Calculated properties

We ran DD-PBE0 on HSE06 geometries on N on the O site in beta-Ga2O3 [C2/m, #12] (charge 0, spin 1/2, on the O site with 3 Ga at a mean 1.87 Å, about Cs symmetry, nucleus: Ga with 5 O at 1.95 to 2.11 Å and 1 N at 1.96 Å, 1.96 Å from the atom with the most spin) and found that its ⁶⁹Ga quadrupole coupling constant is -23.5 MHz and its Voronoi atomic spin population ρ is -0.004 electrons.
When the reaction cyclo[CH2CH2CH2CH2CH2]* → cyclo[CH2CH2CH2CH2CH]* + H* on Si-terminated hexagonal MoSi2(10-11) is calculated with rev-vdW-DF2 (remark: the barrier may be too low, as DFT didn't follow the whole path), the TS C···H distance (bond cleavage) is 1.78 Å, the abs(ν_imag) at the TS, rigid slab is 338 cm-1, the q_ads(TS), net Bader charge is -0.50 e and the change in forward activation energy on including zero-point energy is -0.16 eV.
When pseudomorphic Ir/Zn(0001) is calculated with r²SCAN+rVV10, the in-plane biaxial strain relative to the film's own bulk fcc (111) (positive = tensile) is -4.3 %.
When (cyclopentadienyl)tris(dimethylamido)hafnium adsorbed on a full inhibitor layer of ethanol (bound by EtOH → C2H5O* + ½ H2; 5.7 per nm²) on clean (0001) facet of Ru (lateral cell area: 1.57 nm²) is calculated with r²SCAN+rVV10 (remark: not checked against measurements), the molecular adsorption energy (negative if bound) is -0.64 eV.
When a free-standing 0.71 nm thick (100) film of CoSi2 [Fm-3m] (5 atomic layers, both faces Si-terminated, with 7.1 H atoms/nm² adsorbed in an ordered layer on the top face) is calculated with r2SCAN (remark: not checked against measurements), the E_ads per H atom (vs. ½ H2, negative = exothermic, ZPE excluded) is -0.64 eV.
When the gas-phase reaction Si(NMe2)3(OMe) → Si(NMe2)3 + OMe is calculated with a collision-limit estimate on r²SCAN-D4//PBE0-D3(BJ) (remark: not checked against measurements), the upper limit of log10 k∞ (k∞ in s⁻¹) at 200 °C is -31.6, the upper limit of log10 k∞ (k∞ in s⁻¹) at 300 °C is -22.7 and the upper limit of log10 k∞ (k∞ in s⁻¹) at 400 °C is -16.4.
We ran LAK on r²SCAN geometries on Si3Ge in the P-4m2 structure with 3.12% substitution of Ge by Al (3.8×10²⁰ cm⁻³) (ordered alloy, periodically repeated neutral dopants, lattice constants fixed at the undoped r2SCAN values, no SOC) (remark: not checked against measurements) and found that its Fermi energy below the valence band edge for jellium doping of the pure host to the same hole density is 0.182 eV.
When a surface Mo atom (bonded to H and 10 Mo; level with the adsorbate-free surface's top heavy atom; one of 2 alike) beside reacted HF (split into F (on Mo) and H (on Mo)) on bare Mo(110) (coverage 0.89 per nm²) is calculated with PBEsol ΔSCF on r²SCAN+rVV10 geometries (remark: its lab check passed, but had no case like this; other products may be lower), the Mo 3d5/2 core-level binding energy (CLBE, Fermi-level reference, aligned to one measured peak) is 227.73 eV and the molybdenum 3d5/2 core-electron binding energy shift (ΔCEBE) from the same level in the substrate is -0.17 eV.
We ran HSE06 on r²SCAN+rVV10 geometries on an M-phase (P21/c) HfO2 (001) film with 6 layers of metal ions and vacuum on both sides (HCl uptake: 2 per 26 Å² per face) (remark: not checked against measurements) and found that its surface formation energy (mean of both faces, relative to the crystal and free HCl at 0 K) is -0.03 J m⁻², its energy above the monoclinic bulk (space group P21/c), with HCl referenced to the free molecule at 0 K is -7.5 meV per cation and its reaction energy per HCl taken up by the bare film (negative if exothermic) is -1.349 eV.
When the sixth transition state in the aqueous cleavage of the Si-N bond of Si(NHSiH3)3-NH2 (a cluster model of silicon nitride) by HF with H3PO4 (3 further explicit waters, etchant at 1 mol/L, its parts already together, associative path; at this point: Si-N breaks) is calculated with ωB97M-V/SMD//B3LYP-D4, the Wiberg bond order between the central Si and the leaving N is 0.10, the net atomic charge of the silicon centre from intrinsic atomic orbitals is 1.81 e and the IAO atomic charge on the departing N atom is -0.85 e.
When a Mo interstitial defect in tetragonal rutile SnO2 is calculated with r2SCAN (remark: the guest may have taken a host atom's site), the shortest Mo–O bond length, q = +6 is 1.76 Å, the shortest Mo–O bond length, q = +5 is 1.84 Å and the shortest Mo–O bond length, q = +4 is 1.89 Å.
We ran HSE06 on Si on the Zr site in baddeleyite (ZrO2) (total magnetic moment 1 μB for q = +1 and 0 μB for q = 0, metastable configuration at q = +1) (remark: such values missed their lab check) and found that its effective vibrational quantum ħΩ at charge +1 along the generalized coordinate Q between charge states +1 and 0 is 36 meV, its reorganisation energy λ for q = 0, starting at the q = +1 equilibrium geometry is 1.56 eV, its Huang–Rhys factor for lattice relaxation after the charge-state change +1 → 0, evaluated in charge state 0 is 35, its effective vibrational quantum ħΩ at charge 0 along the generalized coordinate Q between charge states +1 and 0 is 41 meV and its emission linewidth at 0 K for electron capture by the +1 charge state is 0.67 eV.
When an isolated Ir adatom on Cu(100) under 3% biaxial tensile strain is calculated with transition-state theory on PBEsol with r²SCAN+rVV10's prefactor (remark: not checked against measurements), the hopping rate per path in the easiest direction at 25 °C is 1.2e-09 s⁻¹, the hopping rate per path in the easiest direction at 100 °C is 2.4e-05 s⁻¹, the hopping rate per path in the easiest direction at 250 °C is 1.9 s⁻¹ and the hopping rate per path in the easiest direction at 400 °C is 1000 s⁻¹.
When the aqueous cleavage of the Si-N bond of Si(NH2)3-NH2 (a cluster model of silicon nitride) by HF with H3PO4 (3 further explicit waters, etchant at 1 mol/L, its parts already together, associative path) is calculated with ωB97M-V/C-PCM//B3LYP-D4 (remark: this method missed its lab check), the relative Gibbs energy of TS4 (Si-N bond breaking, 25 °C, separated reactants set to zero) is -92.7 kJ/mol and the Gibbs energy ΔG of the post-reactive complex relative to the reactants at infinite separation (25 °C) is -141.4 kJ/mol.
We ran r²SCAN with HSE06 band edges on Ga on the Si site in alpha-quartz SiO2 (remark: a further charge may be stable; this method missed its lab check) and found that its highest stable charge state is 0.00 e and its minimum stable charge q_min is -1 e.
We ran r2SCAN on an O atom (bonded to 3 In and 1 Zn; 3.50 Å from the defect) at an O vacancy holding one H (charge +1; as H on metal; the missing O was bonded to 4 In; nearest metals In at 2.0 Å, In at 2.1 Å, In at 2.2 Å, In at 2.8 Å and In at 3.7 Å) in amorphous In-Ga-Zn oxide (In:Ga:Zn = 4:1:1) (remark: not checked against measurements; a learned potential made the glass; without the cell's charged background, about 0.2 eV higher per unit of positive charge; with the core hole its sign may differ) and found that its initial-state contribution to the O 1s binding energy shift from the average over O atoms in the defect-free film is -0.09 eV and its O 1s binding energy shift without final-state effects, relative to the same atom in the absence of the defect is 0.19 eV.